First-principles data

| compound | symmetry | case | method | remark | surface energy γ [J m⁻²] |
|---|---|---|---|---|---|
| cubic O3 Te1 | Im-3, #204 | (1 0 0) surface plane | r²SCAN | - | 1.35 |
| orthorhombic Ge1 Mn1 Ni1 Si1 Ti2 | Pmn21, #31 | (1 0 3) surface plane | r²SCAN+rVV10 | - | 2.25 |
| monoclinic Mn5 Pd1 Pt4 | C2/m, #12 | (3 1 0) surface plane | r²SCAN | - | 1.91 |
| monoclinic Ba1 Hf1 La3 O12 Sc1 Y2 | P21, #4 | (1 1 4) surface plane | r²SCAN | - | 1.22 |
| rhombohedral Cu1 O3 V1 | R3c, #161 | (21-31) surface plane | r²SCAN | may be polar | 0.69 |
| rhombohedral S1 Sb4 Tl2 | R-3m, #166 | (0001) surface plane | r²SCAN+rVV10 | - | 0.23 |
| rhombohedral Ag2 Ga1 I1 O6 | R3, #146 | (0001) surface plane | r²SCAN+rVV10 | - | 0.62 |
| orthorhombic Co3 Si1 | Cmcm, #63 | (2 2 1) surface plane | r²SCAN | - | 2.14 |
| tetragonal B2 Cr1 Mo2 | P4/mbm, #127 | (1 0 0) surface plane, nonmagnetic calculation | GGA-PBEsol | - | 3.84 |
| orthorhombic Co1 P3 Si2 | Imm2, #44 | (0 5 1) surface plane, nonmagnetic calculation | GGA-PBEsol | - | 0.82 |
| triclinic As4 Tc1 | P-1, #2 | (0 0 1) surface plane | r²SCAN | - | 0.71 |
| Co4Pd12S7 | I-43m | (110) surface | r²SCAN | - | 1.12 |
| tetragonal Sb1 Sr2 | I4/mmm, #139 | (0 0 1) surface plane | r²SCAN+rVV10 | - | 0.56 |
| FeCo3Ni3B3 | P63mc | (11-20) surface | GGA-PBEsol | - | 2.88 |
| ScTi4Mn2 | R-3m | (10-14) surface | r²SCAN | - | 1.52 |
| triclinic Ca2 O6 Re1 Ti1 | P-1, #2 | (1 1 1) surface plane | r²SCAN | perhaps lowered by a distortion | 1.18 |